DFT results

| crystal | symmetry | case | theory | remark | ΔH_f [eV/atom] | experimental value |
|---|---|---|---|---|---|---|
| cristobalite SiO₂ | P4₁2₁2 | - | GGA-PBEsol | - | -2.88 | formation enthalpy = -908.35 kJ/mol (low cristobalite, 298.15 K) |
| WSnTe4 | - | sheet | GGA-PBEsol | - | 0.12 | - |
| Sn₆PdAgAu₄ | P3m1 | - | GGA-PBEsol | - | -0.24 | - |
| SrCaRuO4 | I4mm | - | RPBE | doubtful: it includes the strain energy of another functional's geometry | -1.92 | - |
| Ta2Se5 | C2/m | - | GGA-PBE | - | -0.43 | - |
| FeGa2Se4 | I-42m | - | GGA-PBEsol | doubtful: it includes the strain energy of another functional's geometry | -0.39 | - |
| ZnSnO₂ | P4mm | - | PBE+D3 | doubtful: it includes the strain energy of another functional's geometry | -1.14 | - |
| AgH4YO4 | P2/m | - | LDA | doubtful: it includes the strain energy of another functional's geometry | -1.68 | - |
| V₂S₅ | I4/mmm | - | GGA-PBEsol | doubtful: it includes the strain energy of another functional's geometry | -0.36 | - |
| AuNi₃ | Imm2 | - | GGA-PBEsol | - | 0.15 | - |
| NaSH | Pbcm | - | GGA-PBEsol | - | -0.70 | NaSH (II, R-3m): formation enthalpy = -236.4 kJ/mol, or -0.8167 eV/atom |
| CuPd₃ | Pmmm | - | PET-OMat-S (machine-learned potential) | - | -0.06 | - |
| delta-MoN | P63mc | - | PET-MAD-S 1.6 (machine-learned potential) | doubtful: it includes the strain energy of another functional's geometry | -0.53 | MoN (phase not stated): formation enthalpy = -17 kcal/mol |
| ZrPbO₃ | P4mm | - | GGA-PBEsol | - | -2.56 | - |
| L12 SnPd₃ | - | - | PET-MAD-S 1.6 (machine-learned potential) | - | -0.50 | - |
| MnInF₄ | P4̄3m | - | GGA-PBEsol | - | -1.94 | - |
| GdCrGe3 | P63/mmc | - | PBE+U | - | -0.35 | - |
| PtFeGeSi | P2₁ | - | PET-OMat-S (machine-learned potential) | - | -0.28 | - |
| FeCo2Se4 | C2/m | - | PET-OMat-S (machine-learned potential) | - | -0.26 | - |
| Ru2CoNiSi8 | R3m | - | GGA-PBEsol | - | -0.44 | - |
| Mo₃SiC₄ | P4̄3m | - | GGA-PBE | - | 0.42 | - |
| MgB2F8 | P-3m1 | - | PBE+D3(BJ) | - | -3.04 | - |
| Ga5ScN6 | P3m1 | - | GGA-PBE | - | -0.61 | - |
| Cd₃P₂ | Pn3̄m | - | LDA | - | 0.22 | Cd3P2 (P42/nmc): formation enthalpy = -27.4 kcal/mol, or -0.238 eV/atom (298 K) |